Computed values

DFT (r2SCAN) gives Y$_2$Co$_3$RhB$_4$C$_2$ (C222) a mean distance from Co to its 4 nearest neighbours of 2.074 Å.